First-principles data

Calculations on Fm-3m SrO(100) on I4/mmm Ba2ZrO4(001) with r²SCAN+rVV10 yield a W_sep of 0.58 J/m2, a minimum atom–atom distance between film and substrate of 2.59 Å and an interface dipole potential of 0.41 eV.

Calculations on Cu(001) bonded to Pt₂Si(100) with r²SCAN+rVV10 yield a W_sep of 3.15 J/m2, an interfacial work of adhesion (bounded above by 2γ of the metal) of 3.15 J/m2, a Young–Dupré contact angle of 56 ° and an interfacial distance of 2.05 Å.

With r²SCAN+rVV10, we obtain for P4/nmm LiOH(001) on I4mm BaSrTi2O6(110) [perovskite (100)] a W_sep of 0.66 J/m2, a minimum atom–atom distance between film and substrate of 1.55 Å and an interface dipole potential of -2.35 eV.

Calculations on triclinic HfZrO₄(001) [baddeleyite (001)] with a HfO₂(100) [Pca2₁] overlayer with r²SCAN+rVV10 yield a W_sep of 3.62 J/m2, a minimum atom–atom distance between film and substrate of 2.12 Å and an interface dipole potential of 0.37 eV.

With r²SCAN+rVV10, we obtain for tetragonal BaSrTi₂O₆(110) [perovskite (100)] with a cubic KI(100) overlayer a W_sep of 0.38 J/m2, a minimum atom–atom distance between film and substrate of 2.78 Å and an interface dipole potential of 0.17 eV.

Calculations on orthorhombic Pd₂B(010) with a cubic NdSe(100) overlayer with r²SCAN+rVV10 yield a W_sep of 1.86 J/m2, a minimum atom–atom distance between film and substrate of 2.58 Å and a work function of NdSe minus that of Pd₂B of -2.06 eV.

With r²SCAN+rVV10, we obtain for tetragonal AlInP₂(100) [zincblende (110)] with a cubic AlAs(110) overlayer, fit 2 a W_sep of 2.11 J/m2, a d_min across the interface of 2.36 Å and an interface dipole energy of -0.08 eV.

Calculations on cubic BaSe(100) with an orthorhombic AlInN₂(010) [wurtzite (10-10)] overlayer with r²SCAN+rVV10 yield a W_sep of 0.76 J/m2, a minimum atom–atom distance between film and substrate of 2.77 Å and an interface dipole potential of 0.94 eV.

With r²SCAN+rVV10, we obtain for tetragonal La₂BiO₂(101) with a rhombohedral Bi(0001) overlayer a W_sep of 0.62 J/m2, a minimum atom–atom distance between film and substrate of 3.13 Å and a work function of Bi minus that of La₂BiO₂ of 2.05 eV.

With r²SCAN+rVV10, we obtain for cubic GaN(110) with a cubic GeTe(100) overlayer a W_sep of 1.13 J/m2, a minimum atom–atom distance between film and substrate of 1.92 Å and an interface dipole potential of -0.23 eV.

With r²SCAN+rVV10, we obtain for tetragonal SrWO₄(001) with an orthorhombic ZrPtGe(100) overlayer (remark: this method failed a lab check: work of separation) a W_sep of 2.21 J/m2.

Calculations on hexagonal Ca₅P₃O₁₂F(11-20) with a tetragonal AgInS₂(101) overlayer with r²SCAN+rVV10 yield a W_sep of 0.67 J/m2, a minimum atom–atom distance between film and substrate of 2.14 Å and an interface dipole potential of 2.02 eV.